{"formula": "Mg5NiAu6", "sg": "Immm", "xc": "r2SCAN", "volume-normalized absorption cross section of a small nanosphere in water (400–700 nm) [μm²/μm³]": 12, "volume-normalized absorption cross section of a small nanosphere in water (700–1350 nm) [μm²/μm³]": 2.9}
{"formula": "Hf3Ni2Rh", "sg": "Cmmm", "xc": "r2SCAN", "volume-normalized absorption cross section of a small nanosphere in water (400–700 nm) [μm²/μm³]": 17, "volume-normalized absorption cross section of a small nanosphere in water (700–1350 nm) [μm²/μm³]": 6.2}
{"formula": "Ba2Pt4ZnGe3", "sg": "P-4m2", "xc": "r2SCAN", "volume-normalized absorption cross section of a small nanosphere in water (400–700 nm) [μm²/μm³]": 25, "volume-normalized absorption cross section of a small nanosphere in water (700–1350 nm) [μm²/μm³]": 7.1}
{"formula": "WMnFe4", "sg": "F-43m", "xc": "r2SCAN", "volume-normalized absorption cross section of a small nanosphere in water (400–700 nm) [μm²/μm³]": 10, "volume-normalized absorption cross section of a small nanosphere in water (700–1350 nm) [μm²/μm³]": 3.5}
{"formula": "Ni5IrGa6", "sg": "C2/m", "xc": "r2SCAN", "volume-normalized absorption cross section of a small nanosphere in water (400–700 nm) [μm²/μm³]": 20, "volume-normalized absorption cross section of a small nanosphere in water (700–1350 nm) [μm²/μm³]": 8.0}
{"formula": "CaRh4Si2", "sg": "P42/mnm", "xc": "r2SCAN", "volume-normalized absorption cross section of a small nanosphere in water (400–700 nm) [μm²/μm³]": 13, "volume-normalized absorption cross section of a small nanosphere in water (700–1350 nm) [μm²/μm³]": 4.7}
{"formula": "YRu4Sn6", "sg": "I-42m", "xc": "r2SCAN", "volume-normalized absorption cross section of a small nanosphere in water (400–700 nm) [μm²/μm³]": 9.3, "volume-normalized absorption cross section of a small nanosphere in water (700–1350 nm) [μm²/μm³]": 3.7}
{"formula": "Sr3Ca2Mg", "sg": "Cmmm", "xc": "r2SCAN", "volume-normalized absorption cross section of a small nanosphere in water (400–700 nm) [μm²/μm³]": 64, "volume-normalized absorption cross section of a small nanosphere in water (700–1350 nm) [μm²/μm³]": 6.9}